First-principles data

formula; system; method; remark; result
a-GaZnO (Ga:Zn = 5:1); "Ga atom (with a share of the trapped electrons; neighbours O at 1.87, 1.89 and 1.94 Å; nearest metal Ga at 2.40 Å; 1.61 Å from the defect) at an O vacancy (charge 0; the missing O was bonded to 2 Ga and 1 Zn; nearest metals Ga at 1.6 Å, Ga at 1.7 Å, Zn at 2.6 Å, Ga at 3.0 Å and Ga at 3.3 Å)"; LAK on r2SCAN geometries; "such values missed their lab check; a learned potential made the glass"; "quadrupole coupling C_Q of ⁷¹Ga -20.7 MHz; field-gradient asymmetry η 0.70"
HfO2 on Si(001); "added F atom (bonded to 1 Si at 1.67 Å and 1 Hf at 2.66 Å with an angle of 119°; 0.5 Å into the amorphous HfO2 from the interface) at an O vacancy with added F (charge +1; 0.5 Å into the amorphous HfO2 from the interface) in a stack"; r2SCAN ΔSCF on HSE06 geometries; "atoms' shifts narrowly missed their lab check; one small model of the interface"; core-level F 1s binding energy (from the valence band maximum of Si, calibrated to one measured line) 686.35 eV
amorphous InGaZnO₄ generated with a cooling rate of 3 K/ps; "O atom (bonded to 1 In, 2 Ga and 1 Zn; 3.14 Å from the defect) at an O vacancy (charge +2; the missing O was bonded to 1 In and 1 Ga; nearest metals In at 2.3 Å, Zn at 2.9 Å, Ga at 3.1 Å, In at 3.2 Å and In at 3.3 Å)"; DFT-r2SCAN; "not checked against measurements; a learned potential made the glass; includes a lasting rearrangement of the glass; without the cell's charged background, about 0.2 eV higher per unit of positive charge; with the core hole its sign may differ"; "initial-state O 1s binding-energy shift (relative to its element's mean in the defect-free film) 0.68 eV; initial-state O 1s binding-energy shift (relative to the same atom without the defect) 0.04 eV"
V_O with added N near the a-HfO₂/a-InGa₃Zn₂O₈ interface; distance from interface 1 into the amorphous InGa₃Zn₂O₈: 1.4 Å; DFT-HSE06; "one site in one model; includes a wider rearrangement of the stack; a lower state of another sort isn't counted; a lower structure may be missing; not checked against measurements"; binding energy (positive if bound) relative to a free N atom (Fermi level at the CBM of amorphous InGa3Zn2O8) 2.86 eV
SiGe (space group F-43m) doped with 7.3×10²⁰ cm⁻³ V occupying 3.12% of the Ge sublattice; ordered alloy phase, periodic dopants in the neutral charge state, undoped r2SCAN lattice vectors, spin-orbit effects omitted; LAK on r2SCAN geometries; not checked against measurements; "magnetic moment per dopant 2.54 μB; magnetic moment on V 2.00 μB; magnetic moment on V's neighbors -0.10 μB"
reaction in which H₂SO₅ oxidizes the Si-Si bond of the silicon model cluster Si(SiH₃)₃-SiH₃ in water; one-step oxidation mechanism, with 3 additional explicit waters, etchant as a preformed complex at 1 M; ωB97M-V/SMD//B3LYP-D4; this method missed its lab check; "gas-phase electronic part of the Gibbs energy barrier at 25 °C 189.4 kJ/mol; continuum solvation part of the Gibbs energy barrier at 25 °C -106.9 kJ/mol; zero-point part of the Gibbs energy barrier at 25 °C -4.1 kJ/mol; thermal enthalpy part of the Gibbs energy barrier at 25 °C 0.4 kJ/mol; entropic (-TΔS) part of the Gibbs energy barrier at 25 °C 54.0 kJ/mol"
amorphous oxide with a metal composition of In:Ga:Zn = 5:1:6; "In atom (bonded to 6 O; 2.70 Å from the defect) at an O vacancy holding two H (charge +2; as one H on metal and a hydroxyl; the missing O was bonded to 4 Zn; nearest metals Zn at 1.9 Å, Zn at 1.9 Å, Zn at 2.0 Å, Zn at 2.0 Å and Ga at 3.6 Å)"; DFT-r2SCAN; "not checked against measurements; a learned potential made the glass; without the cell's charged background, about 0.2 eV higher per unit of positive charge; with the core hole its sign may differ"; "initial-state In 1s binding-energy shift (relative to its element's mean in the defect-free film) 0.51 eV; initial-state In 1s binding-energy shift (relative to the same atom without the defect) 0.17 eV"
4H-silicon carbide; F–Sc defect pair (Fᵢ–Sc_Si), 4H polytype, charge -2, on the Si site with 4 C at 1.88 to 1.89 Å, atom: F with 3 Si at 1.90 to 2.06 Å, 1 Sc at 2.21 Å and 6 C at 2.25 to 2.42 Å, part of the defect; PBEsol ΔSCF on r2SCAN geometries; such values missed their lab check, which had only other elements; core-level F 1s binding-energy shift (relative to F on C's site at charge +1) -3.03 eV